Calculated properties

crystal, case, theory, ⟨d(N–Mo)⟩ for bonds to the surface [Å], ⟨d(C–Mo)⟩ for bonds to the surface [Å], mean Bader charge summed over the atoms of a molecule's largest adsorbed fragment [e], "inhibitor-induced change in the dipole moment of the cell, relative to the uninhibited surface, positive if its positive end points away from the surface [e Å]"
"Mo (110), bare", "inhibitor layer of FC6H4NH2 (bound by FC6H4NH2 → C6H5NF* + ½ H2), 1.54 nm² cell, 0.7 molecules per nm²", r2SCAN+rVV10, 2.22, 2.39, -1.58, 0.37